compound; symmetry; system; theory; remark; result; lab value
SnZnO2; P21/m; -; PBE+D3(BJ); -; computed minimum direct band gap 1.403 eV; -
2H-silicon; -; under biaxial strain of +1.5% in the (0001) plane; GGA-PBEsol; doubtful: the gap is so narrow that the bands may be inverted; electron effective mass 0.27 mₑ; unstrained Si (phase not stated): electron mass = 0.19 m_e (smallest effective mass)